Calculated properties

r2SCAN with HSE06 band edges predicts that Mo on the In site in monoclinic InAl₇N₈ (Cm, No. 8) (alloy with ordered site occupancies) (remark: such peaks were too low in GaN) has a photoluminescence peak energy for radiative recombination of a conduction-band electron with the defect in charge state +2 of 2.04 eV. HSE06 on r2SCAN geometries gives a Ga atom (bonded to 4 O; 3.60 Å from the defect) at interstitial H (charge -1; as H on metal; nearest metals Zn at 1.5 Å, Ga at 2.1 Å, In at 3.3 Å, Zn at 3.4 Å and Ga at 3.5 Å) in amorphous oxide with a metal composition of In:Ga:Zn = 1:2:1 (remark: such values missed their lab check; a learned potential made the glass; usually not the lowest form at this charge; includes a lasting rearrangement of the glass) a ⁷¹Ga QCC (C_Q) of -15.6 MHz. harmonic transition-state theory on optB88-vdW//rev-vdW-DF2 gives *Si₂H₆ → *SiH₃SiH₂ + *H on Mo(110) predosed with chlorine to 8.9 atoms nm⁻² (surface cell area 1.12 nm²) (remark: the same calculation in rev-vdW-DF2 missed its lab check on clean surfaces' barriers; the layer rearranges into a higher form than its reference, and a lower one may exist; the barrier may be far too high, as the top wasn't joined to the reactant; getting through the layer probably has a higher barrier; no saddle, as the path falls straight to the products) a log10 of the reactive sticking probability at 300 °C, assuming no blocking by the layer of -8.9. ωB97M-V//ωB97X-D3(BJ) predicts that the gas-phase reaction WCl5 + B(OH)(OSiH3)2 → W(OB(OSiH3)2)Cl4 + HCl (second reactant: a molecular model of boron's hydroxyl; surface modeled: silica) (remark: not checked against measurements; strong spin-orbit coupling is left out) has a ΔH_rxn at 298 K of -25.3 kJ/mol, a reaction Gibbs energy ΔrG at 100 °C and 1 bar of -15.2 kJ/mol, a reaction Gibbs energy ΔrG at 200 °C and 1 bar of -11.9 kJ/mol, a reaction Gibbs energy ΔrG at 300 °C and 1 bar of -8.5 kJ/mol and a reaction Gibbs energy ΔrG at 400 °C and 1 bar of -5.1 kJ/mol. HSE06 predicts that vanadium on the Ga site in monoclinic IGZO (P2/m, No. 10) (Ga and Zn ordered in rows, charge +1, spin 1/2, about Cs symmetry, nucleus: V with 5 O at 1.71 to 2.12 Å, part of the defect and with the most spin) (remark: transition-metal guests' couplings missed their lab check; the orbital term is left out, and may be large) has a weakest principal component of the vanadium-51 hyperfine coupling of -7.86 MHz, a middle ⁵¹V HFC tensor eigenvalue (sorted by absolute value) of -8.95 MHz, a largest-magnitude principal value of the ⁵¹V hyperfine tensor of -342 MHz and a ⁵¹V isotropic HFCC (core polarisation only) of -243 MHz. ωB97M-V//ωB97X-D3(BJ) gives gaseous Mo(CO)(CNMe) (name: carbonyl(methyl isocyanide)molybdenum) (remark: a ground state's spin is unsure; spin-contaminated) a negative-ion energy change on relaxing from the neutral's geometry of -0.26 eV. r2SCAN predicts that the recoil ejection of F from the surface of (2×1)-reconstructed silicon (100) surface with one fluorine atom bonded to each dimer atom (kick 50° from the outward normal at a random open azimuth to the F atom, which has 1 F-Si bond to the surface and is outermost, 1.18 nm² cell at 0 K) (remark: this method missed its lab check on differences between elements' cohesive energies) has an unrelaxed binding energy of F (cost of removal as a neutral atom, all atoms fixed) of 5.72 eV. r2SCAN+rVV10 predicts that rock salt AlN with Cr on 41.7% of the cation sites (stress-free, one quasi-random Al28Cr20N48 cell) (remark: an electronic state is unsure) has a cell volume normalised by the number of cation sites of 17.20 Å^3 and a total magnetic moment of the cell (spin only, ferromagnetic initialization) of 60 μ_B. r2SCAN predicts that an interstitial B atom in hexagonal vanadium disilicide (P6₂22, No. 180) (remark: not checked against measurements) has a formation energy relative to the most stable B site in the extreme V-rich limit, where a native defect has zero formation energy of 0.77 eV, a formation energy relative to the most stable B site in the extreme Si-rich limit, where a native defect has zero formation energy of 0.00 eV and a formation energy relative to the most stable B site, at the midpoint of the chemical potential range of 0.00 eV. transition-state theory on ωB97M-V//r2SCAN+rVV10 predicts that TaCl5 adsorbed on amorphous SiO₂ with 4.1 OH/nm² (1.45 nm² supercell) (remark: not checked against measurements; one patch of a glass that a learned potential made; the slab has a lower form) has an Arrhenius parameter Ea of molecular desorption at 250 °C of 1.16 eV, a log10 of the molecular desorption rate constant in s⁻¹ at 150 °C of 3.9, a log10 of the molecular desorption rate constant in s⁻¹ at 250 °C of 6.5, a log10 of the molecular desorption rate constant in s⁻¹ at 350 °C of 8.3 and a log10 of the molecular desorption rate constant in s⁻¹ at 450 °C of 9.6. PBE0-D3(BJ)//ωB97X-D3(BJ) gives the gas-phase ion-pair formation e⁻ + SnF4(NHMe2) → SnF4⁻ + HNMe2⁺ + e⁻ (remark: not checked against measurements) a thermodynamic threshold energy at 0 K of 6.96 eV. HSE06 on r2SCAN geometries gives an In atom (neighbours O at 2.08, 2.11, 2.14, 2.14 and 2.20 Å; nearest metal In at 3.15 Å; 2.43 Å from the defect) at an O vacancy (charge +2; the missing O was bonded to 4 In; nearest metals In at 2.3 Å, In at 2.4 Å, In at 2.4 Å, In at 2.8 Å and In at 3.4 Å) in amorphous oxide with a metal composition of In:Ga:Zn = 10:1:1 (remark: such values missed their lab check, which had only other elements; a learned potential made the glass) a ¹¹⁵In NQCC (C_Q) of 158 MHz and an EFG tensor asymmetry of 0.32. RPBE on rescaled rev-vdW-DF2 geometries gives O in place of one Ni atom 0.2 Å below the Al/Ni-terminated NiAl(110) surface (O relaxes off the site) (remark: the same calculation in rev-vdW-DF2 missed its lab check on pure metals; metastable, as the impurity lies lower away from the site) a substitutional formation energy (O from H₂O(g) − H₂(g), Ni to ferromagnetic solid Ni) of 0.75 eV and an energy change on moving the impurity to this site from an equivalent site 4.2 Å below the surface of -0.96 eV. binary-encounter-Bethe (BEB) theory on Hartree-Fock orbitals with an ωB97M-V threshold predicts that gaseous IrS (name: iridium monosulfide) (remark: not checked against measurements; Hartree-Fock's electronic state may differ from DFT's) has a k_ion (Maxwellian electrons, kBT = 2 eV) of 5e-16 m³/s, a k_ion (Maxwellian electrons, kBT = 3 eV) of 3.4e-15 m³/s, a k_ion (Maxwellian electrons, kBT = 5 eV) of 1.9e-14 m³/s and a k_ion (Maxwellian electrons, kBT = 10 eV) of 8.2e-14 m³/s. r2SCAN+rVV10 predicts that the reaction Si2H6(g) → SiH3* + SiH3* (dissociative adsorption; SiH3 goes to the Ge atom and SiH3 to the Sn atom) at the two atoms of one dimer (bare Ge and bare Sn) on 2×1-reconstructed Ge(001), otherwise H-terminated (2.56 nm² surface cell) (remark: this method missed its lab check on barriers) has an Ea from the adsorbed state of 0.36 eV, a ΔETS with reactants at infinite separation as reference of -0.10 eV, an energy barrier of the reverse step of 1.70 eV and an overall energy barrier (largest rise from any state to a later one) of 0.36 eV. LC-ωPBE-D3(BJ)/SMD//B3LYP-D4 gives aqueous-phase scission of the silicon–nitrogen bond in Si(CH₃)(NH₂)₂-NHSiH₃ (a molecular model for SiCN) by HF (microsolvated by 3 extra waters, 1 mol/L etchant, associative route) (remark: this method missed its lab check; in ωB97M-V/SMD it lies below a neighboring minimum, so is no barrier from that side) a ΔG (separated reactants → TS5, H transfer, T = 25 °C) of -9.8 kJ/mol. PW6B95-D3(BJ)//ωB97X-D3(BJ) gives the gas-phase reaction CoCp(CO) + HOSiH2OSiH2OH → CoH(OSiH2OSiH2OH)Cp(CO) (second reactant: a molecular model of a pair of neighbouring silanols; surface modeled: silica) (remark: not checked against measurements; a proton relay through the neighboring OH wasn't searched, and can be far lower) an enthalpy barrier at 298 K with respect to the free reactants on the triplet potential energy surface of 104.1 kJ/mol. r2SCAN-D4/SMD//B3LYP-D4 predicts that aqueous-phase scission of the silicon–germanium bond in SiH(GeH₃)(OH)-GeH₃ (a molecular model for SiGe) by the F⁻ ion (microsolvated by 3 extra waters, 1 mol/L etchant, associative route) (remark: this method missed its lab check; the change with temperature is unreliable; ωB97M-V's barriers for Ge and SiGe are far above those from measured etch rates) has a log₁₀(k_TST/s⁻¹) per bond (80 °C, [etchant] = 1 M) of 5.9. PW6B95-D3(BJ)//ωB97X-D3(BJ) gives the gas-phase reaction RuO4 + Si(OH)3(Si(OH)3) → RuO2(OSi(OH)3)2 (second reactant: a molecular model of an oxygen vacancy, which is an Si-Si bond; surface modeled: silica) (remark: not checked against measurements) a ΔH_rxn at 298 K of -496.0 kJ/mol. PBEsol on HSE06 geometries predicts that a Si vacancy (charge -1; spin moment 1 μB; 1.8 Å into the Si from the interface; nearest its centre are O at 1.5 Å, Si at 2.3 Å and Si at 2.3 Å) in a stack of Si₄O₅N₂/Si(001) (remark: atoms' shifts narrowly missed their lab check; one small model of the interface) has a defect-induced chemical shift of the silicon 2p binding energy (initial state, one atom, highest value among 3 environments at 4.0 Å from the defect centre) of -0.27 eV, a change in initial-state Si 2p binding energy caused by the defect at one atom 4.1 Å from its centre of -0.48 eV and a change in initial-state O 1s binding energy caused by the defect at one atom 4.2 Å from its centre of -0.12 eV. scalar-relativistic r2SCAN gives a single gas-phase pair of neutral Be and Br atoms (lowest state identified, atoms colliding head-on, vs. initial relative kinetic energy) (remark: not checked against measurements) an internuclear separation at closest approach for E = 1000 eV of 0.3261 Å and an internuclear separation at closest approach for E = 3000 eV of 0.1929 Å. r2SCAN-D4//ωB97X-D3(BJ) predicts that the polar dissociation of an isolated SnH₃F molecule to SnH₂F⁺ and H⁻ by electron impact (remark: not checked against measurements) has a thermodynamic threshold energy at 0 K of 10.54 eV. rev-vdW-DF2 predicts that the reaction SiH2I* → SiH2* + I* on Si/Ti-terminated C54-TiSi2(131) (axes a < b < c) (remark: this method missed its lab check; no saddle was found on the path) has a forward barrier on the proposed reaction coordinate, measured from the adsorbed reactant of 0.00 eV. RPBE//rev-vdW-DF2 gives the reaction Al(Me-amd)(CH3)2* → Al(Me-amd)(CH3)* + CH3* on Al-terminated θ-CuAl2(001) (Me-amd: N,N'-dimethylacetamidinate) (remark: this method puts whole depositions too far uphill) a surface reaction energy ΔE, each adsorbate in its own cell of -0.34 eV. rev-vdW-DF2 gives RuCp2 adsorbed on bare cubic TaN(100), distorted (adsorbed as the whole molecule, 0.65 per square nanometre) (remark: the same calculation in r2SCAN+rVV10 missed its lab check; the thin slab distorts; the surface is metastable, as it has a lower form) an Ead (negative values indicate attraction to the surface) of -0.66 eV. transition-state theory on HSE06-D3(BJ)//r2SCAN+rVV10 predicts that the reaction N-H* + HfCp(NMe2)3 → N-Hf(C5H5)(NMe2)2* + HNMe2 (HfCp(NMe2)3 = (cyclopentadienyl)tris(dimethylamido)hafnium) at a full inhibitor layer of butylamine (bound by BuNH2 → C4H11N*; 1.7 per nm²), less one molecule per cell, on amorphous Si3N4 with 4.3 NH2 and 4.3 NH per nm² (1.16 nm² cell, gas at 10 Pa) (remark: not checked against measurements; a spectator ligand has slipped on or left its metal; its edge-sharing tetrahedra may be unusually reactive; one patch of a glass that a learned potential made; the slab has a lower form; with estimated vibrations) has a common logarithm of the net per-site reaction rate in s⁻¹ at 150 °C, competition from other reactions ignored of -1.7, a common logarithm of the net per-site reaction rate in s⁻¹ at 250 °C, competition from other reactions ignored of -2.3 and a common logarithm of the net per-site reaction rate in s⁻¹ at 350 °C, competition from other reactions ignored of -2.7. r2SCAN on HSE06 geometries gives an O vacancy defect in β-gallia (charge +1, spin 1/2, on the O site with 3 Ga at a mean 1.91 Å, about Cs symmetry, nucleus: O with 4 Ga at 1.87 to 2.07 Å, 1.87 Å from the atom with the most spin) (remark: this charge is never the stable one; in a test radical the isotropic part was over 25% off the all-electron value) a ¹⁷O isotropic hyperfine coupling constant of -32.3 MHz and a ¹⁷O dipolar hyperfine coupling T (A∥ = a_iso + 2T) of -6.04 MHz. ωB97X-D3(BJ) predicts that the gas-phase oxidative addition Co(CO)3 + SiH2Cl2 → Co(SiH2Cl)Cl(CO)3 has a net charge on the Co atom in reactant 1 by Hirshfeld partitioning of 0.06 e, a length of the reacting Si–Cl bond in the second reactant of 2.04 Å, a Mayer bond order of the second reactant's reacting silicon–chlorine bond of 1.18 and a Hirshfeld charge of the silicon atom in the second reactant of 0.35 e. HSE06 ΔSCF on r2SCAN geometries predicts that an O atom (neighbours In at 2.17 Å (which has 6 O), In at 2.18 Å (6 O), In at 2.20 Å (5 O), In at 2.24 Å (4 O); 3.14 Å from the defect) at an O vacancy holding one H (charge -1; as H on metal; the missing O was bonded to 4 In; nearest metals In at 2.1 Å, In at 2.3 Å, In at 2.3 Å, In at 2.6 Å and Ga at 3.1 Å) in amorphous indium-gallium oxide (1:1 In:Ga) (remark: not checked against measurements; a learned potential made the glass; it may ionize in a larger cell; metals trap two of the electrons, and in HSE06 such forms are almost never as stable as charge +1; without the cell's charged background, about 0.2 eV higher per unit of positive charge) has a core-electron binding energy shift ΔCEBE of O 1s from the O mean in the defect-free film of 0.01 eV. r2SCAN+rVV10//rev-vdW-DF2 predicts that the transfer of one hydrogen atom from adsorbed N(CH₃)₂ to the Mo/N-terminated β-Mo₂N(001) surface to leave adsorbed CH₃NCH₂ (remark: not checked against measurements) has a surface reaction energy ΔE, each adsorbate in its own cell of -0.59 eV. HSE06 on r2SCAN+rVV10 geometries gives the polar o-phase of HfO₂ (space group Pca2_1) doped with W at 6.25% of cation sites and charge-balanced by vacancies on 3.12% of cation sites (unstressed, one Hf₂₉W₂O₆₄ SQS, uniform polarization inversion, SA-type oxygen displacement across the cation planes, Pbcm structure on the path) (remark: not checked against measurements) a transition-state energy for polarization switching, relative to the initial polar state of 180.6 meV per formula unit. HSE06 on r2SCAN geometries predicts that InGaZnO₄ (space group R3m) doped with 3.1×10²¹ cm⁻³ S on 6.25% of the O sites (crystal with Ga and Zn in separate layers, periodic array of neutral dopants, site beside 1 Ga and 3 Zn, at the undoped r2SCAN lattice, site symmetry 3m, no spin-orbit coupling) (remark: not checked against measurements; another form is close in energy, and other methods may prefer it) has an Ev(doped) − Ev(undoped) for the lowest sublevel of the split edge of -1.176 eV, a spectral weight of the lowest VBM-derived level of 9 %, a shift caused by doping in the second lowest of the levels split from the top of the valence band of -0.341 eV, a Bloch spectral weight of the second level of the split VBM in order of increasing energy of 15 %, a shift on doping of the third-lowest level into which the valence band edge splits of 0.611 eV and a spectral weight of the third-lowest level into which the valence band edge splits of 56 %.